{"formula": "monoclinic HfO2", "sg": "P21/c", "case": "La on Hf's site next to interstitial Cu, charge -2, atom: Cu with 3 O at 1.94 to 2.44 Å and 4 Hf at 2.56 to 2.80 Å, part of the defect", "xc": "PBEsol ΔSCF on r2SCAN geometries", "remark": "such values missed their lab check, which had only other elements", "core-level Cu 2p binding-energy shift (relative to Cu on Hf's site at charge -3) [eV]": 2.19}